DFT results

Formula	Space group	System	Theory	Remark	Result
Al4Sb3As	P-43m	Y on Al's site, an ordered alloy, with the pure elements as reservoirs	HSE06	a hybrid suits this metal reservoir poorly; not checked against measurements	formation energy (EF = Eg/2) -0.29 eV; defect charge state q (EF at midgap) 0.00 e; defect formation energy of the 0 charge state for EF at the valence band edge -0.29 eV
isolated Bi atom on 2×1-reconstructed Si(100) with each dimer atom capped by one Cl	-	-	r2SCAN+rVV10	this method missed its lab check on metal adatoms; the adatom is metastable, as it's lower once it enters or rearranges the surface	adatom binding energy relative to the free atom (negative = bound) -0.179 eV
wurtzite ZnO	-	Cu–vacancy defect pair (Cu_Zn–Vac_Zn), overall spin moment 3 μB when the defect charge is 0, 2 μB when it is -1	HSE06 + one-dimensional multiphonon theory	a lower electronic state was found; the carrier changes its orbital on the way; from an extrapolated curve; such values missed their lab check badly, and real capture can be far faster	direct non-radiative multiphonon capture cross-section for electrons at 300 K, defect initially in charge state 0 1.1e-18 cm²; direct non-radiative multiphonon capture cross-section for electrons at 150 K, defect initially in charge state 0 1.5e-19 cm²; direct non-radiative multiphonon capture cross-section for electrons at 450 K, defect initially in charge state 0 4e-18 cm²; electron capture coefficient Cn at 300 K by direct multiphonon capture, initial charge state 0 2.5e-11 cm³/s; thermal activation energy of σn near 300 K, electron capture at q = 0 0.09 eV
bare Cu(100) surface	-	Si atom (bonded to 4 H, and to 2 Cu of the surface) of intact adsorbed SiH4, surface concentration Γ = 0.99 nm⁻²	r2SCAN on r2SCAN+rVV10 geometries	at best metastable, as a reacted form is lower	initial-state Bader charge of Si (no core hole) 2.18 e; q_Bader(Si) with the core hole (hole charge included) 0.99 e; adsorbate's uptake of Bader electrons in response to core ionisation (overstates the charge transfer) 0.97
HfO₂	Pca2₁, orthorhombic	Sc–Si defect pair (Sc_Hf–Si_Hf), charge 0, spin 1/2, about C1 symmetry, nucleus: O with 1 Si at 1.86 Å and 2 Hf at 2.09 to 2.21 Å, 2.28 Å from the atom with the most spin	PBEsol on HSE06 geometries	a lower, rearranged state exists; the electron may be partly the host's own	¹⁷O isotropic hyperfine coupling constant -28.9 MHz; ¹⁷O anisotropic HFCC A_aniso (A∥ = A_iso + 2A_aniso) -37.4 MHz; ¹⁷O nuclear quadrupole coupling e²Qq/h -2.86 MHz; Voronoi spin population of the atom 0.234 electrons
zinc-blende GaAs	F-43m, cubic	Zn–Li defect pair (Zn_Ga–Liᵢ), q = 0	r2SCAN	such values missed their lab check, which had only other elements; one k-point can split like atoms by about 0.3 eV	initial-state Ga 2p core-level binding-energy shift relative to the perfect crystal, averaged over 4 atoms 3.2 Å from the defect center 0.06 eV; Ga 2p initial-state CLS (binding-energy scale, perfect-crystal reference) of one atom at a distance of 4.3 Å from the defect centre 0.14 eV; initial-state Ga 2p core-level binding-energy shift relative to the perfect crystal, averaged over 3 atoms 5.1 Å from the defect center -0.11 eV; initial-state Ga 2p core-level binding-energy shift relative to the perfect crystal, averaged over 2 atoms 5.9 Å from the defect center 0.15 eV
the gas-phase protolysis SiH2Br2 + H2 → SiH3Br + HBr	-	-	ωB97M-V//ωB97X-D3(BJ)	-	ΔH_rxn at 298 K 74.6 kJ/mol; reaction Gibbs free energy (T = 100 °C, p = 1 bar) 66.9 kJ/mol; reaction Gibbs free energy (T = 200 °C, p = 1 bar) 65.0 kJ/mol; reaction Gibbs free energy (T = 300 °C, p = 1 bar) 63.4 kJ/mol; reaction Gibbs free energy (T = 400 °C, p = 1 bar) 61.9 kJ/mol
O interstitial near the amorphous SiO₂/amorphous InGaZnO₄ interface	-	depth of 1.8 Å in amorphous SiO₂ from interface 1, 2 Si neighbor(s) in charge state +2, 2 Si neighbor(s) in charge state -2	HISS	one site in one model; the same calculation in HSE06 missed its lab check	thermodynamic transition level ε(0/-2) relative to the valence band maximum of amorphous InGaZnO₄ 2.74 eV
amorphous oxide of In and Zn in the atomic ratio 1:3	-	O atom (bonded to 1 In and 3 Zn; 2.90 Å from the defect) at an O vacancy holding one H (charge +1; as H on metal; the missing O was bonded to 1 In and 3 Zn; nearest metals Zn at 2.0 Å, Zn at 2.1 Å, In at 2.4 Å, Zn at 2.8 Å and Zn at 3.4 Å)	HSE06 on r2SCAN geometries	such values missed their lab check; a learned potential made the glass	¹⁷O QCC (C_Q) 0.78 MHz
hydrogen interstitial defect in a-Sn-Zn-O, Sn/Zn = 1/2	-	154-atom model no. 1, EF = E_CBM, chemical potential from ½H₂	r2SCAN	a learned potential made the glass; the activation energy is too high, to judge by measurements on In-Ga-Zn oxides	E_f + Em (lowest formation energy, long-range migration barrier), q = +1 -0.14 eV
rutile SnO2	P42/mnm	N on O's site next to Sb on Sn's site, in its lowest form at each charge	HSE06	not checked against measurements	lowest principal value of the force dipole tensor at defect charge q = 0 (positive when it dilates the crystal) -1.1 eV; second-largest principal component of the elastic dipole tensor for charge state 0 (positive if the defect expands the lattice) -1.1 eV; elastic dipole tensor, max. principal value (q = 0, > 0 for expansion) 0.1 eV
the transition state for diffusion of N into the Al-terminated γ-TiAl(110) surface	-	indices of the four-atom cell, 1.5 N atoms/nm², between its most stable site on the surface and that up to 2.15 Å deep	rev-vdW-DF2	-	max. host atom displacement 0.52 angstrom; energy penalty for host lattice deformation 0.84 eV